DFT results

crystal  case  functional  remark  result
bare α-Al2O3(0001)  ordered monolayer of the phosphonic acid C6H6F9O3P (R-PO(OH)2 → RPO3H* + H*, R = 1H,1H,2H,2H-perfluorohexyl, H* on a surface anion), 2.04 molecules per nm², 2 per cell  r2SCAN+rVV10 on rev-vdW-DF2 geometries  not checked against measurements; protons moved, so the layer isn't quite the equation's product; includes a rearrangement of the surface  reaction energy per molecule relative to the uncoated surface and gas-phase molecules (negative = favorable) -4.77 eV
the gas-phase reaction TaCl3(NMe2)2 → TaCl2(NMe2)2 + Cl  -  PBE0-D3(BJ)  -  r(Ta-Cl), leaving ligand, reactant geometry 2.385 Å; total Wiberg-Mayer bond index to the leaving ligand 0.75; relaxed force constant of the dissociating bond 170 N/m; Bader charge of the leaving ligand in the reactant -0.65 e; electronic bond dissociation energy without fragment relaxation 501 kJ/mol
isolated neutral Zn–Cd atom pair  zero of energy at infinitely separated atoms, lowest electronic state obtained  scalar-relativistic CCSD(T)  not checked against measurements  interaction energy ΔE_int at 0.9 Å 259.1 eV; interaction energy ΔE_int at 1 Å 167.0 eV; interaction energy ΔE_int at 1.1 Å 106.9 eV; interaction energy ΔE_int at 1.2 Å 68.05 eV; interaction energy ΔE_int at 1.3 Å 43.96 eV; interaction energy ΔE_int at 1.4 Å 28.82 eV
N at the Σ11 (113)[1-10] symmetric tilt grain boundary of fcc Cu  one segregated atom for every 0.85 nm² of boundary  GGA-PBEsol  only its sign in r2SCAN was checked against measurements  Rice-Wang change in work of separation per solute atom, solute at its most stable site on either fracture surface (negative if embrittling) -0.59 eV
a free-standing (-101) film of 8 cation layers cut from monoclinic (P21/c) HfO2  in-plane lattice relaxed, with areas as cut, bare  r2SCAN+rVV10  the same calculation in HSE06 missed its lab check; the k-mesh can miss a band edge  ionisation potential from the bulk valence band maximum averaged over the two faces 7.12 eV
hydroxylated h-La2O3(0001) with 10.0 OH/nm²  reaction O-Hf(NEtMe)3* + H2O → O-Hf(NEtMe)2(OH)* + HNEtMe (co-reactant's ligand exchange; following O-H* + Hf(NEtMe)4 → O-Hf(NEtMe)3* + HNEtMe; the grafted Hf is bonded to one O and one OH of the surface), in-plane supercell area 1.20 nm²  r2SCAN+rVV10  -  transition-state Bader charge of the reacting Hf atom 2.56 e; transition-state Bader charge of the reacting N atom -1.23 e; transition-state Bader charge of the reacting O atom -1.25 e; transition-state Bader charge of the reacting H atom 0.56 e
H-covered Si(100)-(2×1) at 1 ML (one H per dimer atom)  reaction Si-H* + Zr(NMe2)4 → Si-Zr(NMe2)3* + HNMe2 (ligand exchange on a hydrogen-ended surface), in-plane supercell area 1.18 nm²  RPBE//r2SCAN+rVV10  not checked against measurements  activation barrier from the adsorbed state 0.54 eV; E_TS relative to separated reactants 1.05 eV; reverse barrier from the adsorbed products 0.02 eV; energetic span δE, max(E_j − E_i) with state j after state i, desorption included 1.05 eV
amorphous MgSiO3  reaction Si-O + H2O → Si-OH + H-O of one molecule with one Si-O bond, at one 1.6 Å bond picked for a low transition state, with the attacked Si bonded to 4 O, and the leaving O to 1 Si and 3 Mg at angles of 116°, 118° and 139° to the bond, before the molecule comes  r2SCAN+rVV10  a learned potential made the glass  net charge on the attacked Si by Bader partitioning 3.22 e; net Bader charge on the departing O -1.64 e
amorphous InZnO_x (In/Zn = 1/2)  In atom (with a share of the trapped electrons; neighbours O at 2.12, 2.13, 2.25, 2.40 and 2.57 Å; nearest metal Zn at 2.68 Å; 3.93 Å from the defect) at interstitial H (charge -1; as a hydroxyl; nearest metals Zn at 2.4 Å, In at 2.4 Å, In at 2.8 Å, Zn at 3.0 Å and In at 3.0 Å)  r²SCAN  not checked against measurements; a learned potential made the glass; it may ionize in a larger cell; metals trap two of the electrons, and in HSE06 such forms are almost never as stable as charge +1; without the cell's charged background, about 0.2 eV higher per unit of positive charge; with the core hole its sign may differ  In 1s BE shift (initial state only) vs. mean In BE of the defect-free film 0.39 eV; In 1s binding energy shift in the initial-state approximation, relative to the same atom without the defect 0.36 eV
β-Si3N4(0001) (6.0 NH2/nm², 6.0 NH/nm²)  Cl atom (in Cl3H3MoN2; bonded to Mo; one of 3 alike) of the adsorbed product of the step N-MoCl4* + N2H4 → N-MoCl3(NHNH2)* + HCl (earlier: MoCl5 binds at N-H and loses Cl as HCl), θ = 0.67 nm⁻²  r2SCAN ΔSCF on r2SCAN+rVV10 geometries  not checked against measurements; the product may have lower forms  Cl 2p3/2 BE shift (reference: Cl attached to H in HCl vapor) -5.48 eV; Cl 2p3/2 XPS shift due to initial-state effects, relative to H-bound Cl in HCl vapor -2.78 eV; final-state component ΔE_final of the Cl 2p3/2 shift from Cl bonded to H in HCl gas -2.70 eV
gas-phase reaction W(PF3)4 → W(PF3)3 + PF3  -  a collision-limit estimate on ωB97M-V//PBE0-D3(BJ)  not checked against measurements  upper-bound log10 k(p→∞) at 200 °C, with k in s⁻¹ 0.1; upper-bound log10 k(p→∞) at 300 °C, with k in s⁻¹ 3.4; upper-bound log10 k(p→∞) at 400 °C, with k in s⁻¹ 5.7
amorphous oxide with a metal composition of In:Ga:Zn = 2:1:1  In atom (bonded to 5 O at 2.05 to 2.17 Å), pristine structure from quench run 1  HSE06 on r2SCAN geometries  such values missed their lab check, which had only other elements; a learned potential made the glass  indium-115 quadrupolar coupling C_Q 265 MHz
transition structure for the gas-phase conversion of MoOF4 and Si(NH2)(OSiH3)3 into MoO(NH2)F3 and SiF(OSiH3)3  singlet path; second reactant: a molecular model of an amino group on oxide; surface modeled: silicon oxynitride  ωB97X-D3(BJ)  -  length of the Mo-F bond being cleaved 2.19 Å; Mayer bond order for the Mo-F bond being cleaved 0.31; length of the Si-N bond being cleaved 1.93 Å; Mayer bond order for the Si-N bond being cleaved 0.76; interatomic distance R(Mo-N) of the incipient bond 2.10 Å; Mayer's bond order for the nascent molybdenum-nitrogen bond 0.76
pristine TiN(100) against an amorphous SiO2 surface carrying 4.1 OH groups per nm²  initial uptake of MoOCl4 after the inhibitor ethanol (100 Pa; a full layer wherever it stays), precursor gas at 10 Pa  transition-state theory on optB88-vdW//r2SCAN+rVV10 (no better than guessing on published processes)  r2SCAN+rVV10 missed its lab check on sticking probabilities; first steps on ideal surfaces, not a film's selectivity; one patch of a glass that a learned potential made; the limits are for a further step that takes 1 s or no time; the slab has a lower form; this approach missed its lab check on selectivity; uptake on TiN(100) is rough  lower end of the estimated range of log10 of the TiN(100) versus SiO2 uptake-rate ratio at 250 °C -4.4; upper limit of log10 of the uptake rate on TiN(100) over that on SiO2 at 250 °C 1.1
amorphous Ta2O5 with 4.7 OH per nm²  reaction O-H* + Ru(tmm)(CO)3 → O-Ru(CO)3(tmm·H)* (Ru(tmm)(CO)3 = tricarbonyl(trimethylenemethane)ruthenium) at a full inhibitor layer of trimethoxy(propyl)silane (bound by Si(nPr)(OMe)3 + H* → SiC5H13O2* + CH4O; 1.6 per nm²), less one molecule per cell,, 1.27 nm² cell  rev-vdW-DF2//r2SCAN+rVV10  not checked against measurements; one patch of a glass that a learned potential made; the slab has a lower form  E_TS relative to the separated reactants 0.50 eV; E_a from the adsorbed state 1.08 eV; inhibitor-induced shift in transition-state energy (inhibited minus uninhibited surface, each at its best site) 0.17 eV; ΔE_rxn (separated reactants → adsorbed products) -0.80 eV
gaseous MoOCl(NMe2)  name: chloro(dimethylamido)oxomolybdenum  ωB97X-D3(BJ)  a ground state's spin is unsure  Hirshfeld spin density on Cl 0.10; NMe2 Hirshfeld spin population 0.12